DFT results

* β-brass (CuZn) in Pm-3m, (110) surface, 8.4 Å film: PET-OMat-S (machine-learned potential) specific surface energy 1.1 J/m2
* BaScO2I in Cmcm, (100) surface, 6.0 Å film: DFT-PBEsol specific surface energy 0.9 J/m2
* Li₂LuCl₅ (100) surface in I4/m, 4.0 Å slab: DFT-PBE (remark: doubtful: it includes the strain energy of another functional's geometry) specific surface energy 0.5 J/m2
* BSbO4 in I-4, (100) surface, 9.6 Å film: rSCAN (remark: doubtful: it includes the strain energy of another functional's geometry) specific surface energy 1.3 J/m2
* Cd₄As₂S (112̄0) surface in P3m1, 4.4 Å slab: PET-OMat-S (machine-learned potential) specific surface energy 0.1 J/m2
* Cu₄Al (101̄1) surface in R3̄m, 9.0 Å slab: EAM (force field) specific surface energy 1.3 J/m2
* TiVSi₄ (010) surface in Amm2, 8.7 Å slab: DFT-PBEsol (remark: doubtful: it includes the strain energy of another functional's geometry) specific surface energy 2.0 J/m2
* B1 magnesium oxide (001) surface, 8.4 Å slab: DFT-PBE specific surface energy 1.0 J/m2 [experimental value: surface energy 1.2 J/m² ((001) face, extrapolated to 0 K)]
* RuIrSi4 in R-3m, (11-20) surface, 8.0 Å film: DFT (LDA) (remark: doubtful: it includes the strain energy of another functional's geometry) specific surface energy 1.7 J/m2
* NiCdSn₂ (101̄0) surface in P3̄m1, 11.0 Å slab: DFT-PBEsol specific surface energy 0.8 J/m2
* CsCl-type RuTi (110) surface, 13.1 Å slab: DFT-PBEsol (remark: doubtful: it includes the strain energy of another functional's geometry) specific surface energy 2.9 J/m2
* CdHg2ZnS4 in Cm, (010) surface, 4.1 Å film: MACE-MPA-0 (machine-learned potential) specific surface energy 0.2 J/m2